According to DFT-r2SCAN, CaC6 in P63/mmc, No. 194 has a volume of 10.3 Å³ per atom.